First-principles data

Na<sub>3</sub>VO<sub>4</sub> (P2<sub>1</sub>/c, monoclinic) / r2SCAN meta-GGA / E<sub>ST</sub> (electron): 0.88 eV / depth of the electron polaron state below the conduction band minimum: 2.06 eV / E<sub>CBM</sub> − E<sub>level</sub> for an electron self-trapped on vanadium: 2.06 eV
KVO<sub>2</sub>(OH)<sub>2</sub> (Fdd2, orthorhombic) / r2SCAN meta-GGA / E<sub>ST</sub> (electron): 1.40 eV / depth of the electron polaron state below the conduction band minimum: 3.49 eV / E<sub>CBM</sub> − E<sub>level</sub> for an electron self-trapped on vanadium: 3.49 eV
Cs<sub>2</sub>WO<sub>4</sub> (Pnma, orthorhombic) / r2SCAN meta-GGA / E<sub>ST</sub> (electron): 1.05 eV / depth of the electron polaron state below the conduction band minimum: 2.68 eV / E<sub>CBM</sub> − E<sub>level</sub> for an electron self-trapped on tungsten: 2.68 eV
Rb<sub>2</sub>BaW<sub>2</sub>O<sub>8</sub> (C2/c, monoclinic) / r2SCAN meta-GGA / E<sub>ST</sub> (electron): 1.21 eV / depth of the electron polaron state below the conduction band minimum: 2.79 eV / E<sub>CBM</sub> − E<sub>level</sub> for an electron self-trapped on tungsten: 2.79 eV